Calculations on RbK2TlBr4 (P2/m) (on the lattice of RbK2TlCl4) with HSE yield a lowest zone-center optical phonon frequency (negative if imaginary) of 24.72 cm⁻¹.